DFT results

1. AlGeTa4 [P4/mcc, tetragonal], Ti-on-Ta substitution, on 1 of 16 sublattice sites: DFT (LDA) (remark: doubtful: it includes the strain energy of another functional's geometry) substitution energy -0.4 eV
2. LaRh2Ti2 [I4/mmm, tetragonal], Ba-on-La substitution, on 1 of 5 sublattice sites: PET-OMAD-S (machine-learned potential) substitution energy 1.2 eV
3. BiIn3Se6 [P21/m, monoclinic], Pb-on-In substitution (site 2 of 3), on 1 of 12 sublattice sites: SevenNet-0+D3(BJ) (machine-learned potential) substitution energy 0.5 eV
4. rutile-type IrO2, Nb-on-Ir substitution, on 1 of 8 sublattice sites: DFT-r2SCAN (remark: doubtful) substitution energy -5.7 eV
5. Se7Ta2TeW2 [Pm, monoclinic], Fe-on-Ta substitution (next to 5 Se and 1 Te), on 1 of 4 sublattice sites: rVV10 substitution energy 1.7 eV
6. chalcopyrite AgInTe2, Au-on-Ag substitution, on 1 of 8 sublattice sites: SevenNet-0 (machine-learned potential) substitution energy 0.1 eV
7. Sn4Ge5Si7 [Cm], Pb substituting for Si (site 1 of 7), 1 in 14: DFT (LDA) (remark: doubtful: it includes the strain energy of another functional's geometry) substitution energy 0.9 eV
8. Mg4Au3Cu [R-3m], Ga substituting for Au (14-fold site), 1 in 12: r2SCAN+SOC (remark: doubtful: it includes the strain energy of another functional's geometry) substitution energy 1.0 eV
9. Ag2Ga2S3Te [C2], P substituting for S (site 1 of 2), 1 in 12: DFT (LDA) (remark: doubtful: it includes the strain energy of another functional's geometry) substitution energy 1.6 eV
10. Fe4Mn2Ni5Pd [P2/m, monoclinic], Re-on-Mn substitution, on 1 of 4 sublattice sites: DFT-PBEsol substitution energy 0.0 eV
11. PdIn [Pm-3m], Sb substituting for In, 1 in 16: DFT-HSE06 (remark: doubtful) substitution energy 0.8 eV
12. Sr2Cu3Ga4Ge [P-4m2], Sn substituting for Ge, 1 in 4: r2SCAN+rVV10 substitution energy 0.0 eV
13. Bi2Ca2Cd [Cmc21, orthorhombic], Zn-on-Cd substitution, on 1 of 6 sublattice sites: DFT-PBEsol substitution energy 0.1 eV
14. Pd2Sc2Sn [P4/mbm, tetragonal], Ga-on-Sn substitution, on 1 of 6 sublattice sites: DFT-HSE06 substitution energy 0.4 eV
15. STeW [P-6m2, hexagonal], As-on-Te substitution, on 1 of 8 sublattice sites: HSE06+D3(BJ) substitution energy 0.4 eV
16. Au2Nb [P6/mmm, hexagonal], Al-on-Nb substitution, on 1 of 9 sublattice sites: DFT-PBEsol (remark: doubtful) substitution energy 0.6 eV
17. GaVO4 [Cmcm], Ge substituting for Ga, 1 in 6: DFT-HSE06 (remark: doubtful: it includes the strain energy of another functional's geometry) substitution energy 2.1 eV
18. Bi2Pd3S2 [I213, cubic], Sb-on-Bi substitution, on 1 of 8 sublattice sites: r2SCAN+SOC (remark: doubtful: it includes the strain energy of another functional's geometry) substitution energy 0.0 eV
19. Mo3O8Zn2 [P63mc, hexagonal], Sn-on-Zn substitution (4-fold site), on 1 of 4 sublattice sites: r2SCAN+rVV10 (remark: doubtful: this method may have relaxed the cell to another structure than the given one) substitution energy 2.5 eV
20. delafossite CuO2Sc [R-3m, rhombohedral], Nb-on-Sc substitution, on 1 of 7 sublattice sites: DFT-HSE06 (remark: doubtful: it includes the strain energy of another functional's geometry) substitution energy 4.3 eV
21. PtTe [R-3m, rhombohedral], P-on-Te substitution, on 1 of 26 sublattice sites: rVV10 substitution energy 0.2 eV
22. Al4BaZn3 [P4/mmm, tetragonal], Pb-on-Al substitution, on 1 of 16 sublattice sites: SevenNet-0 (machine-learned potential) substitution energy 0.4 eV
23. TiAl3-type Pd3In [I4/mmm], Ca substituting for Pd (site 2 of 2), 1 in 24: TM (remark: doubtful: it includes the strain energy of another functional's geometry) substitution energy 0.1 eV
24. Ba3O9W2 [R-3c, rhombohedral], Se-on-W substitution, on 1 of 4 sublattice sites: DFT-PBEsol substitution energy 6.4 eV
25. Bi2FeHfO6 [P21/c, monoclinic], Sn-on-Bi substitution, on 1 of 8 sublattice sites: DFT-PBEsol substitution energy -0.6 eV
26. Ag3AuSe2 [R32], Pb substituting for Ag, 1 in 12: SevenNet-l3i5+D3(BJ) (machine-learned potential) substitution energy -0.2 eV
27. Cu5PdZn6 [C2/m, monoclinic], Au-on-Zn substitution (next to 6 Cu, 2 Pd and 4 Zn), on 1 of 18 sublattice sites: DFT-PBEsol substitution energy 0.1 eV
28. SrBiO3 [C2/c], Te substituting for Bi (site 2 of 2), 1 in 8: DFT-HSE06 (remark: doubtful: it includes the strain energy of another functional's geometry) substitution energy -1.0 eV
29. In7GaSe6S2 [Pm], Cl substituting for S (site 2 of 2), 1 in 4: r2SCAN+D3(BJ) substitution energy 0.7 eV
30. Al5NbNi2 [C2/m, monoclinic], Co-on-Ni substitution, on 1 of 8 sublattice sites: optB86b-vdW (remark: doubtful: it includes the strain energy of another functional's geometry) substitution energy 0.0 eV
31. NbRu6Ta2Ti3 [Fmm2, orthorhombic], vanadium-on-Ti substitution (site 3 of 3), on 1 of 6 sublattice sites: PET-OMat-S (machine-learned potential) substitution energy 1.2 eV
32. AsPt [P-3m1, trigonal], Cu-on-Pt substitution, on 1 of 18 sublattice sites: SevenNet-l3i5 (machine-learned potential) substitution energy 1.2 eV